According to PBEsol+DMFT, the (100) surface of MgNiSi [P4/nmm] (7.7 Å film) has a largest screened d-shell local moment in the paramagnetic phase of 0.042 Bohr magnetons, a largest instantaneous d-shell magnetic moment of 0.948 Bohr magnetons and an effective mass enhancement of 1.098.
At the PBEsol+DMFT level, an Al-for-Nb substitution in L12 NbRu3 [Pm-3m, cubic] (25% Al doping) shows a largest screened d-shell local moment in the paramagnetic phase of 0.167 Bohr magnetons and a largest instantaneous d-shell magnetic moment of 1.701 Bohr magnetons.